Calculated properties

According to DFT (LDA), a free-standing 2D crystal of ordered HfSe$_{0.25}$S$_{1.75}$ (remark: doubtful: the cell and its end members may not have kept one structure) has a ΔE$_{mix}$ vs. isostructural 2D HfS$_2$ and 2D HfSe$_2$ of -0.207 meV per atom.